DFT results

orthorhombic Ag3BrI2 (space group No. 44), (010) facet, 20.2 Å slab by r²SCAN → electron affinity 4.19 eV
BaAlSiF (space group P4/nmm), (101) surface, 11.5 Å film by r2SCAN+SOC → electron affinity 3.76 eV
germanium monosulfide, nanosheet by LDA (remark: doubtful) → electron affinity 4.25 eV
rhombohedral HgZn4Se2Te3 (space group No. 160), (11-20) facet, 6.3 Å slab by r²SCAN → electron affinity 3.67 eV
monoclinic BaMnAs2O8 (space group No. 12), (100) facet, 8.1 Å slab by r2SCAN+rVV10 (remark: not the ground state) → electron affinity 6.09 eV
trigonal Cd2ZnSe3 (space group No. 156), (11-20) facet, 4.2 Å slab by HISS → electron affinity 3.39 eV
tetragonal bismuth niobate (space group No. 88), (101) facet, 9.6 Å slab by r2SCAN+rVV10 → electron affinity 2.79 eV
monoclinic La3NPSb (space group No. 11), (010) facet, 12.9 Å slab by r2SCAN+SOC → electron affinity 2.48 eV
trigonal NaLiZnTe2 (space group No. 156), (11-20) facet, 11.0 Å slab by PBEsol → electron affinity 3.22 eV
monoclinic Ni2Ge3O8 (space group No. 12), (110) facet, 14.6 Å slab by PBEsol → electron affinity 5.73 eV
WSSe (space group Pm), sheet, 2 layers by r2SCAN+D3(BJ) (remark: doubtful) → electron affinity 3.89 eV
monoclinic InSiS3 (space group No. 12), nanosheet, 2 ML by r2SCAN+D3(BJ) → electron affinity 4.31 eV